First-principles data

Si2Cl6/Si(100)-(2×1)-Cl (one Cl bonded to each dimer atom) (coverage 0.85 per nm², intact) was studied in r²SCAN+rVV10, where its substrate deformation energy E_def,sub equals 0.00 eV, its adsorbate deformation energy equals 0.07 eV, its interaction energy between the deformed adsorbate and the deformed surface equals -0.47 eV and its nonlocal dispersion contribution to the adsorption energy equals -0.36 eV.
Within rev-vdW-DF2 with HSE06 band edges, interstitial B in YAG (Y3Al5O12) in Ia-3d (with the pure elements as reservoirs) (remark: a lower state may be missing; an unsure finite-size correction; not checked against measurements) is found to have an E_form (EF at midgap) of 1.42 eV and a favoured charge state with the Fermi energy at the middle of the band gap of 3 e.
Within rev-vdW-DF2//r²SCAN+rVV10, the ligand transfer F* + SiHCl(CH3)2 → Cl* + SiHF(CH3)2, which hands Cl to a top Ga atom (originally bonded to 3 F and 2 O) on fluorinated β-Ga2O3(010) with 11.6×10¹⁴ F/cm² (1.37 nm² cell) (remark: not checked against measurements; the surface is metastable, as it has a lower form) is found to have a ΔE_ads before reaction (negative if bound) of -0.89 eV and a ΔE from separated reactants to adsorbed products, prior to desorption of -0.37 eV.
the reaction Ti(N(CH3)2)4* + H* → Ti(N(CH3)2)3* + HN(CH3)2* on Si-terminated C54-TiSi2(111) was studied in rev-vdW-DF2 (remark: this method puts whole depositions too far uphill), where its reaction energy relative to isolated adsorbed species, without coadsorbate interactions equals -0.19 eV.
Within r²SCAN+rVV10//rev-vdW-DF2, the reaction SiHCl3* → SiCl3* + H* on Co(0001) (remark: not checked against measurements) is found to have a reaction energy relative to isolated adsorbed species, without coadsorbate interactions of -1.61 eV.
Hf on Si's site next to interstitial H in α-quartz SiO2 in P3221 (charge 0, spin 1/2, about C1 symmetry, nucleus: O with 1 Si at 1.60 Å and 1 Hf at 1.93 Å, 2.43 Å from the atom with the most spin) was studied in r²SCAN on HSE06 geometries (remark: this charge is never the stable one), where its oxygen-17 quadrupole coupling constant (QCC) equals -2.60 MHz and its integrated spin magnetization in the atom's Voronoi volume equals 0.039 electrons.
gaseous Ru(allyl)2(CO)2 was studied in PBE0-D3(BJ), where its dipole moment equals 2.26 D, its E_HOMO equals -6.83 eV, its calculated HOMO–LUMO gap equals 6.25 eV, its E_ZPVE equals 421.6 kJ/mol, its standard molar entropy at 298 K equals 446 J/(mol K) and its harmonic wavenumber of the most intense infrared absorption equals 2075 cm^-1.
the SeOCl + Cl⁻ channel of DEA to gaseous SeOCl2 was studied in PBE0-D3(BJ)//ωB97X-D3(BJ) (remark: not checked against measurements), where its thermodynamic threshold energy at 0 K equals -1.30 eV.
IrF2* + H* -> IrF* + HF* on Ir (111) was studied in rev-vdW-DF2 (remark: this method missed its lab check), where its activation energy relative to the separately adsorbed reactants equals 0.29 eV.
Within PBE0-D3(BJ), gaseous AlI is found to have an electric dipole moment of 1.82 D, an E_HOMO of -6.76 eV, a calculated HOMO-LUMO gap of 4.81 eV, a zero-point energy, E_ZPE of 1.9 kJ/mol and a standard molar entropy at 298 K of 248 J/(mol K).
a shorted MIM capacitor with a wurtzite Al0.67Sc0.33N(0001) dielectric and Nb(110) electrodes (8 cation planes thick, ordered alloy with zigzag chains of the rarer cation, bcc Nb strained to fit the film, abrupt single-domain model) was studied in LDA on r²SCAN+rVV10 geometries (remark: the same calculation in r2SCAN+rVV10 missed its lab check; the electrode is strained by up to 5.1%; includes any change in the interface's bonding), where its ΔΦB for electrons (P away from electrode − P toward electrode) equals -0.06 eV.
Mo on Al's site in a stack of amorphous Al2O3 between Mo(110) electrodes (2.3 Å from the electrode's outer plane at interface 1, at a site bonded to 4 O, 8.9×10¹³ per cm²) was studied in LAK (remark: one site in one model; the defect moves or rebonds away from this site; includes another atom's leaving its site), where its number of electrons the electrode gains from the defect, from Bader analysis equals 0.04 and its net atomic charge of Mo from Bader analysis equals 1.59 e.
Within RPBE//rev-vdW-DF2, the elementary step C2H2* + * → CHC* + H* on CoSi2(111) with Si termination (remark: not checked against measurements) is found to have a reaction energy relative to isolated adsorbed species, without coadsorbate interactions of 0.88 eV.
The reaction MoCp2H2 → MoH(C5H5)2* + H* (MoCp2H2 = bis(cyclopentadienyl)dihydridomolybdenum) at a full inhibitor layer of butanethiol (bound by BuSH → C4H9* + S* + ½ H2; 2.7 per nm²), less one molecule per cell, on bare W(110) surface (1.48 nm² cell) was studied in rev-vdW-DF2//r²SCAN+rVV10 (remark: not checked against measurements; its electronic state is in doubt; the inhibitors move aside, over an unknown barrier), where its apparent barrier (transition state vs. separated reactants) equals -1.98 eV, its activation energy from the adsorbed state equals 0.50 eV and its ΔETS = ETS(with inhibitor) − ETS(without inhibitor), best site on each surface equals 2.49 eV.
Within optB88-vdW//rev-vdW-DF2, decomposition of adsorbed CH2C(O)CHNCHO to adsorbed OCHNCHCO and adsorbed CH2 on the Cu(111) surface (remark: the same calculation in rev-vdW-DF2 missed its lab check; the top lies below the separated reactants or products) is found to have a forward activation barrier from the adsorbed reactant of 1.42 eV.
Within CCSD(T)//ωB97X-D3(BJ), the gas-phase EI fragmentation SeH(CF3) + e⁻ → [Se(CF3)]⁺ + H + 2e⁻ (remark: not checked against measurements) is found to have a thermodynamic threshold energy at 0 K of 13.25 eV.